At the DFT (r2SCAN) level, CaTiN2 in R-3m, No. 166 shows a B0 of 192 GPa.
According to DFT (r2SCAN), Ti2HgCBi2 in P63/mmc, No. 194 has a B0 of 48 GPa.
At the DFT (r2SCAN) level, tetragonal ZrOS in P4/nmm, No. 129 shows a B0 of 179 GPa.
At the DFT (r2SCAN) level, PdGa5 in I4/mcm shows a B0 of 87 GPa.
According to r2SCAN+rVV10, TlLaHf2S6 in P21/m, No. 11 has a B0 of 53 GPa.
At the DFT (PBE) level, LaTaO4 in Cmcm, No. 63 shows a B0 of 134 GPa.
At the DFT (PBE) level, KNaMgTe2 in P-1 shows a B0 of 16 GPa.
According to DFT (r2SCAN), PtRh2O5 in C2/c has a B0 of 216 GPa.
According to DFT (r2SCAN), BaMg2Si2 in I4/mmm, No. 139 has a B0 of 53 GPa.
According to DFT (r2SCAN), Y2AgGa3 in P3m1, No. 156 has a B0 of 80 GPa.
At the DFT (r2SCAN) level, Ta8Ir in R-3, No. 148 shows a B0 of 223 GPa.
At the DFT (r2SCAN) level, KCaCo4As4 in P4/mmm, No. 123 (non-spin-polarized) shows a B0 of 65 GPa.
According to r2SCAN+rVV10, Rb3HgBr5 in I4/mcm, No. 140 has a B0 of 14 GPa.
According to DFT (r2SCAN), Ca2Ir3Pt3B4 in P6/mmm, No. 191 has a B0 of 221 GPa.
According to DFT (r2SCAN), LuPdIn in P-62m, No. 189 (non-spin-polarized) has a B0 of 101 GPa.
According to DFT (r2SCAN), RbO2 in I4/mmm, No. 139 has a B0 of 26 GPa.
At the DFT (r2SCAN) level, NiBe7B2 in I4/mmm, No. 139 shows a B0 of 152 GPa.
According to DFT (r2SCAN), FeCoRh3Sn in I4/mmm, No. 139 has a B0 of 198 GPa.
According to r2SCAN+rVV10, Tl2Pb2Se3 in R-3m (no spin) has a B0 of 35 GPa.
According to DFT (r2SCAN), Li2AgNbO4 in Cmcm, No. 63 has a B0 of 64 GPa.
According to DFT (r2SCAN), Ni6Ge2As in P-62m, No. 189 has a B0 of 175 GPa.
According to DFT (r2SCAN), Nb2C2H in P63/mmc, No. 194 has a B0 of 291 GPa.
At the DFT (r2SCAN) level, VGeSi in P3212, No. 153 shows a B0 of 164 GPa.
At the DFT (r2SCAN) level, FeSbTe in P21/c, No. 14 shows a B0 of 102 GPa.